Computed values

Compound  Space group  Functional  Remark  Result  measured
Eu2O2(SO4)  C2/c  r2SCANh  -  spin moment of Eu 5.92 μB; spin moment of O 0.08 μB  -
Eu  Im-3m  rVV10  -  spin moment of Eu 6.97 μB  Eu (bcc, Im-3m): ordered moment 5.9 μB (for Eu, neutron diffraction)
EuB6  Pm-3m  hybrid DFT (HSE06)  -  spin moment of Eu 6.87 μB  -
Eu3In2P4  Pnnm  revPBE+D3  -  spin moment of Eu 6.71 μB  -
KEuSiS4  P21  PBE0  -  spin moment of Eu 6.13 μB  -
K2EuSiSe5  P21/c  DFT-PBE  -  spin moment of Eu 6.75 μB  -
Eu3S4  I-43d  AM05  -  spin moment of Eu 6.41 μB  -
Eu3Sb4S9  Pnma  BLYP  it relaxed far from the starting structure  spin moment of Eu 6.75 μB  -
EuGa2Se4  Fddd  RPBE  -  spin moment of Eu 6.90 μB  -
EuTiO3  Pm-3m  DFT (LDA)  -  spin moment of Eu 6.58 μB  -
Eu3Fe5O12  Ia-3d  r2SCAN+D3  -  spin moment of Eu 6.02 μB; spin moment of Fe 3.78 μB  -
EuIr2Si2  I4/mmm  AM05  -  spin moment of Eu 6.56 μB  -